First-principles data

With sX-LDA, we obtain for rhombohedral SrLiCu$_{2}$ [R$\bar{3}$m] (remark: doubtful) a density of states N(E) averaged over approximately E$_{F}$ ± 0.2 eV of 0.310 states/eV per atom.
With PBEsol, we obtain for monoclinic CsIS$_{2}$O [Cm] a volume of 28 Å^3/atom.
With LDA+U, we obtain for SrCoF6 [R-3m] (+2.25% uniaxial strain along [1-100]) a magnetization M of 0.6 μ_B/atom.
With CHGNet 0.3.0 (machine-learned potential), we obtain for trigonal silver aluminum selenide [P3m1] (uniaxial strain ε = -0.75% along [1$\bar{1}$00]) an energy difference ΔE with respect to the unstrained lattice of 0.150 meV atom⁻¹ and a stress along the uniaxial loading direction (positive for tension) of -0.237 GPa.
Calculations on tetragonal CuPd$_{5}$As [P4/mmm] with LDA+SOC yield a density of states N(E) averaged over approximately E$_{F}$ ± 0.2 eV of 0.583 states/eV per atom.
With LAK, we obtain for cubic Yb$_{4}$Ag$_{3}$PtSb$_{4}$ [P$\bar{4}$3m] (remark: doubtful: it includes the strain energy of another functional's geometry) a formation energy from the elements of -0.8 eV per atom.
Calculations on orthorhombic B$_{3}$AlP$_{3}$As [Amm2] with HSE06 yield a calculated energy gap of 0.5 eV.
Calculations on monoclinic Cu$_{2}$CdPbS$_{2}$Se$_{2}$ [C2] (shear strain of +1.2% between the [010] and [100] directions) with PET-MAD-S 1.6 (machine-learned potential) (remark: without LO-TO splitting) yield a maximum zone-center phonon frequency (no LO-TO splitting) of 284 cm^-1.